Simulation summary

Formula; Symmetry; Method; Elastic constant C44 [GPa]; Poisson's ratio (Hill average); Longitudinal speed of sound in a polycrystal [km/s]; Transverse speed of sound in a polycrystal [km/s]; Elastic Debye temperature [K]
magnesium cadmium zinc selenide MgCdZnSe3; R3m, #160; SevenNet-l3i5+D3(BJ) (machine-learned potential); 11.30; 0.375; 3.846; 1.718; 195.3
Ti4B2PSe; P-6m2; MACE-MPA-0 (machine-learned potential); 118.5; 0.241; 7.344; 4.291; 588.1
niobium cobalt nickel silicide NbCoNiSi2; I-4m2, #119; PET-OMat-S (machine-learned potential); 90.51; 0.301; 6.733; 3.594; 509.2
intermetallic Ir2Zn3; P-3m1, #164; PET-OMat-S (machine-learned potential); 26.73; 0.359; 4.065; 1.905; 252.3